Calculated properties

Compound & Case & Method & Remark & ΔE$_{el}$ for the reaction [eV] & Thermodynamic driving force as ΔG of reaction at 200 °C, each gas at 1 bar [eV] & Thermodynamic driving force as ΔG of reaction at 300 °C, each gas at 1 bar [eV] & Thermodynamic driving force as ΔG of reaction at 400 °C, each gas at 1 bar [eV] \\
\hline
reaction Mo(acac)3(g) + 9/4 Zn(C2H5)2(g) → Mo(s) + 9/4 Zn(g) + 9/4 CHCCCH(g) + 9/2 C2H4(g) + 6 CO(g) + 21/2 H2(g) & acac: acetylacetonate & optB88-vdW//rev-vdW-DF2 & this method missed its lab check, putting depositions too far uphill & 24.99 & 7.21 & 4.12 & 1.03 \\
reaction Ru(tmm)(CO)3(g) + 4 NH3(g) → Ru(s) + 4 HCN(g) + 3 CO(g) + 7 H2(g) & tmm: trimethylenemethane & r2SCAN+rVV10//rev-vdW-DF2 & this method missed its lab check, putting depositions too far uphill & 12.01 & 4.43 & 3.21 & 1.98 \\
reaction Rh(EtCp)(chd)(g) + 26 H2O(g) → Rh(s) + 13 CO2(g) + 69/2 H2(g) & chd: 1,3-cyclohexadiene & RPBE//rev-vdW-DF2 & this method missed its lab check, putting depositions too far uphill & 10.79 & -5.79 & -7.98 & -10.26 \\
overall reaction Mo(C$_6$H$_6$)$_2$ (g) + 2SiHCl$_3$ (g) + 2H$_2$ (g) → MoSi$_2$ (s) + 2C$_6$H$_6$ (g) + 6HCl (g) & - & optB88-vdW//rev-vdW-DF2 & this method missed its lab check, putting depositions too far uphill & 2.02 & -0.04 & -0.46 & -0.88 \\
reaction TiCpCl3(g) + 21/4 SiH3Cl(g) → TiSi2(s) + CpH(g) + 7/4 SiHCl3(g) + 3/2 SiCl2(g) + 13/2 H2(g) & - & r2SCAN+rVV10//rev-vdW-DF2 & this method missed its lab check, putting depositions too far uphill & 3.00 & 0.40 & -0.09 & -0.58 \\
reaction Ir(cod)Cp(g) + 13 NH3(g) → Ir(s) + 13 HCN(g) + 43/2 H2(g) & cod: 1,5-cyclooctadiene & rev-vdW-DF2 & this method missed its lab check, putting depositions too far uphill & 27.40 & 9.03 & 6.24 & 3.40 \\
reaction Pt(MeCp)(CH3)3(g) + 1/2 Si2H6(g) → PtSi(s) + cyclo[C(CH2)CHCHCHCH](g) + 3/2 C2H4(g) + 7/2 H2(g) & - & r2SCAN+rVV10//rev-vdW-DF2 & this method missed its lab check, putting depositions too far uphill & 0.36 & -2.78 & -3.31 & -3.86 \\
the reaction 3 RhSi(s) + RhH(PF3)4(g) → 4/3 Rh2P(s) + 4/3 RhP2(s) + 3 SiF4(g) + 1/2 H2(g) & - & r2SCAN+rVV10//rev-vdW-DF2 & this method missed its lab check, putting depositions too far uphill & -9.44 & -10.93 & -11.20 & -11.48 \\
the reaction 2 Ni(CO)4(g) + 3 SiH2I2(g) → Ni2Si(s) + 2 SiHI3(g) + 8 CO(g) + 2 H2(g) & - & rev-vdW-DF2 & this method missed its lab check, putting depositions too far uphill & 3.84 & -0.88 & -1.78 & -2.66 \\
reaction 4/3 AlH3(N(CH3)3)(g) + 1/2 [RhCl(CO)2]2(g) → RhAl(s) + 1/3 AlCl3(g) + 4/3 N(CH3)3(g) + 2 CO(g) + 2 H2(g) & - & r2SCAN+rVV10//rev-vdW-DF2 & this method missed its lab check, putting depositions too far uphill & -1.56 & -4.09 & -4.57 & -5.05 \\
reaction 2 Ru(dmbd)(CO)3(g) + Si3H8(g) → Ru2Si3(s) + 6 C2H2(g) + 6 CO(g) + 8 H2(g) & dmbd: 2,3-dimethylbutadiene & optB88-vdW//rev-vdW-DF2 & this method missed its lab check, putting depositions too far uphill & 17.33 & 4.42 & 2.12 & -0.19 \\
reaction CoH(PF3)4(g) + 1/2 Si2H6(g) → CoSi(s) + 4 PF3(g) + 2 H2(g) & - & RPBE//rev-vdW-DF2 & this method missed its lab check, putting depositions too far uphill & 0.27 & -3.13 & -3.76 & -4.39 \\
reaction Ti(CH3)Cl3(g) + Al(CH3)3(g) → TiAl(s) + 1/2 C2H6(g) + 3 CH3Cl(g) & - & r2SCAN+rVV10//rev-vdW-DF2 & this method missed its lab check, putting depositions too far uphill & 3.29 & 2.91 & 2.81 & 2.72 \\
reaction 1/2 [NiCl2]2(g) + 5/6 Si3H8(g) → NiSi2(s) + 1/2 SiCl4(g) + 10/3 H2(g) & - & RPBE//rev-vdW-DF2 & this method missed its lab check, putting depositions too far uphill & -3.13 & -4.12 & -4.30 & -4.48 \\
reaction Ir(CH2CHCH2)(CO)3(g) + Al(C2H5)3(g) → IrAl(s) + 5/6 CH3CHCH2(g) + 13/4 C2H4(g) + 3 CO(g) + H2(g) & - & rev-vdW-DF2 & this method missed its lab check, putting depositions too far uphill & 2.30 & -2.11 & -2.93 & -3.73 \\
reaction 6 Al(N(CH3)2)3(g) + 1/2 [ScI3]2(g) → Al3Sc(s) + 3 AlI(g) + 18 CH3NCH2(g) + 9 H2(g) & - & RPBE//rev-vdW-DF2 & this method missed its lab check, putting depositions too far uphill & 25.28 & 5.04 & 1.51 & -2.03 \\
the reaction RuH2(PF3)4(g) + SiCl4(g) + H2(g) → RuSi(s) + 4 PF3(g) + 4 HCl(g) & - & rev-vdW-DF2 & this method missed its lab check, putting depositions too far uphill & 3.89 & -0.07 & -0.84 & -1.59 \\
reaction 1/3 Rh(s) + HI(g) → 1/3 RhI3(s) + 1/2 H2(g) & - & RPBE//rev-vdW-DF2 & not checked against measurements & -0.30 & 0.19 & 0.28 & 0.37 \\
the reaction Ru(dmbd)(CO)3(g) + 2 [Al(CH3)2Cl]2(g) → RuAl2(s) + 2 Al(CH3)Cl2(g) + dmbd(g) + 3 CO(g) + 6 CH3(g) & dmbd: 2,3-dimethylbutadiene & optB88-vdW//rev-vdW-DF2 & this method missed its lab check, putting depositions too far uphill & 14.52 & 7.39 & 6.09 & 4.80 \\
reaction TaCp(CO)4(g) + 9/2 [Al(CH3)2Cl]2(g) + 5 H2(g) → Al3Ta(s) + 6 Al(CH3)3(g) + CpH(g) + 4 CO(g) + 9 HCl(g) & - & rev-vdW-DF2 & this method missed its lab check, putting depositions too far uphill & 19.29 & 11.59 & 10.08 & 8.61 \\
reaction 55 TiAl(s) + Ti(N(CH3)2)3Cp(g) → 55/2 TiAl2(s) + 3 Ti2N(s) + 23/2 TiH2(s) + 11 TiC(s) & - & RPBE//rev-vdW-DF2 & this method missed its lab check, putting depositions too far uphill & -28.19 & -26.66 & -25.93 & -25.24 \\
the reaction Ta((CH3)3CN)(N(CH3)2)3(g) + 2 SiH2I2(g) → TaSi2(s) + CH3C(CH2)CH3(g) + 2 CH3NCH2(g) + 2 HCN(g) + 7/2 H2(g) + 4 HI(g) & - & RPBE//rev-vdW-DF2 & this method missed its lab check, putting depositions too far uphill & 7.89 & 0.40 & -0.90 & -2.21 \\
reaction 3/2 MoSi2(s) + MoOCl4(g) → 1/2 Mo5Si3(s) + 1/2 SiO2(s) + SiCl4(g) & - & r2SCAN+rVV10//rev-vdW-DF2 & this method missed its lab check, putting depositions too far uphill & -3.98 & -3.83 & -3.80 & -3.78 \\
reaction 5 IrSi(s) + Ir(acac)3(g) → 2 Ir3Si(s) + 3 SiO2(s) + 39/4 C(s) + 21/4 CH4(g) & acac: acetylacetonate & rev-vdW-DF2 & this method missed its lab check, putting depositions too far uphill & -15.49 & -17.62 & -17.99 & -18.34 \\
reaction 2 Al(C2H5)3(g) + 1/2 [NiCl2]2(g) → Ni(s) + 2 Al(C2H5)2Cl(g) + C2H4(g) + C2H6(g) & - & optB88-vdW//rev-vdW-DF2 & this method missed its lab check, putting depositions too far uphill & -3.11 & -3.95 & -4.12 & -4.28 \\
the reaction WO2Cl2(g) + 5 SiH3CH3(g) → WSi2(s) + SiCl2(g) + 2 SiO(g) + 15/2 H2(g) + 5 CH3(g) & - & optB88-vdW//rev-vdW-DF2 & this method missed its lab check, putting depositions too far uphill & 13.27 & 6.59 & 5.39 & 4.18 \\
reaction 4 Al3Ti(s) + TiCpCl3(g) → 5 TiC(s) + 11 Al(s) + 1/2 [AlCl3]2(g) + 5/2 H2(g) & - & rev-vdW-DF2 & this method missed its lab check, putting depositions too far uphill & -2.73 & -4.58 & -4.82 & -5.07 \\
reaction Co(CO)3(NO)(g) + 3/2 Al(CH3)2Cl(g) → CoAl(s) + 1/2 AlCl3(g) + HCN(g) + 4 CO(g) + 2 H2(g) + CH4(g) & - & r2SCAN+rVV10//rev-vdW-DF2 & this method missed its lab check, putting depositions too far uphill & 2.84 & -1.17 & -1.88 & -2.59 \\
reaction 20 Mo(s) + Mo(PF3)6(g) → 6 Mo3P(s) + 3 MoF6(g) & - & RPBE//rev-vdW-DF2 & this method missed its lab check, putting depositions too far uphill & -2.71 & -4.50 & -4.80 & -5.11 \\
reaction Ti(CH3)2Cp2(g) + 7/2 [AlI3]2(g) + 17/2 H2(g) → Al3Ti(s) + 2 AlCp(g) + 2 Al(CH3)I2(g) + 17 HI(g) & - & rev-vdW-DF2 & this method missed its lab check, putting depositions too far uphill & 20.32 & 13.44 & 12.16 & 10.92 \\
reaction 0.04255 W(s) + WO2Cl2(g) → 0.03191 W17O47(s) + 1/2 WOCl4(g) & - & optB88-vdW//rev-vdW-DF2 & this method missed its lab check, putting depositions too far uphill & -0.98 & -0.41 & -0.30 & -0.19 \\
reaction Ru(CO)5(g) + 3 [AlH(CH3)2]2(g) → RuAl6(s) + 5 CO(g) + 6 CH3(g) + 6 CH4(g) & - & rev-vdW-DF2 & this method missed its lab check, putting depositions too far uphill & 9.85 & 1.56 & -0.06 & -1.65 \\